Calculated properties

We ran rev-vdW-DF2 on outward diffusion of O at the Ru(10-10) surface (the most weakly bound atom of an adsorbed layer of 10.1 O atoms/nm² (7 per cell), with the others left on the surface, from its most stable site up to 2.15 Å deep to that on the surface) (remark: not checked against measurements; a lower route may have been missed; the saddle leads to a state with another adatom moved; not the effective barrier, as the route passes a lower minimum that would trap the atom) and found that its energy of the saddle point relative to the starting site (without zero-point energy) is 0.37 eV.